monoclinic zirconium oxide in P21/c, Tc replacing Zr, charge +2, spin 1/2, about C1 symmetry, nucleus: Zr with 7 O at 2.04 to 2.27 Å, 3.44 Å from the atom with the most spin / r2SCAN on HSE06 geometries (remark: hardly checked against measurements for such a metal; the isotropic part is numerically unsure by about 3 MHz; the isotropic part lacks core polarization; in a test radical the isotropic part was over 25% off the all-electron value) / isotropic component of the ⁹¹Zr hyperfine tensor -13.5 MHz
ordered Hf0.5Zr0.5O2 in Pc, La replacing Zr, polar orthorhombic phase, Hf and Zr in alternate (001) planes, charge +1, spin 1, about C1 symmetry, nucleus: Zr with 7 O at 2.02 to 2.28 Å, 7.23 Å from the atom with the most spin / HSE06 hybrid DFT (remark: a lower, rearranged state exists; the defect's images may have set the spin's place; the isotropic part is numerically unsure by about 3 MHz; the isotropic part lacks core polarization) / isotropic component of the ⁹¹Zr hyperfine tensor 8.24 MHz